{"formula": "TiCoPtZn", "sg": "I-4m2", "xc": "HSEsol", "calculated band gap [eV]": 0.0}
{"formula": "B6Bi", "sg": "R-3m", "xc": "PBEsol+D3(BJ)", "calculated band gap [eV]": 0.9}
{"formula": "CaNaAuGeS4", "sg": "C2", "case": "-1.5% biaxial strain in the (010) plane", "xc": "DFT (r2SCAN)", "electron effective mass [electron masses]": 0.57}
{"formula": "Al3AsSeS2", "sg": "Cm", "xc": "r2SCAN+rVV10", "volume [Å³ per atom]": 21}
{"formula": "ordered MgMnS1.5Se0.5", "sg": "Cm", "case": "+2% uniaxial strain along [001]", "xc": "TASK", "largest spin moment on one atom [μB]": 4.511}
{"formula": "TiNb2Si2", "sg": "P4/mbm", "xc": "PET-OMat-S (machine-learned potential)", "lowest optical phonon at the zone centre (negative if imaginary) [cm⁻¹]": 130.6}
{"formula": "InGa2Sc3N6", "sg": "Amm2", "case": "-1% biaxial strain in the (001) plane", "xc": "PET-MAD-S 1.6 (machine-learned potential)", "energy relative to the unstrained cell [meV/atom]": 2.000, "mean in-plane stress, positive in tension [GPa]": -2.480}
{"formula": "FeNiSe", "sg": "P-3m1", "xc": "LDA (VWN)", "density of states within about 0.2 eV of the Fermi level [states/eV per atom]": 0.799, "spin polarisation near the Fermi level [%]": -16.55, "largest spin moment on one atom [μB]": 2.485}
{"formula": "AgIn2Bi", "sg": "R3m", "xc": "DFT (r2SCAN)", "density of states within about 0.2 eV of the Fermi level [states/eV per atom]": 0.340, "mean Fermi velocity [10⁵ m/s]": 10.47}
{"formula": "Ti2Pt6B", "sg": "Fm-3m", "xc": "PET-OMat-S (machine-learned potential)", "elastic constant C11 [GPa]": 269.1, "elastic constant C12 [GPa]": 182.4, "elastic constant C44 [GPa]": -52.63}
{"formula": "CTe2", "sg": "P41212", "case": "at 2 GPa", "xc": "HISS", "calculated smallest direct gap [eV]": 1.144}
{"formula": "2H-ZnS", "case": "-1.5% biaxial strain in the (11-20) plane", "xc": "Stillinger-Weber (force field)", "lowest optical phonon at the zone centre (negative if imaginary) [cm⁻¹]": 94.98}